Calculated properties

| compound | space group | case | theory | result |
|---|---|---|---|---|
| Ra$_2$ZrO$_4$(001) surface | I4/mmm, tetragonal | 13.8 Å film | r2SCAN | surface energy γ 0.46 J/m² |
| Ge2SiN4 | R3m | - | SevenNet-0 (machine-learned potential) | formation enthalpy -0.28 eV atom⁻¹ |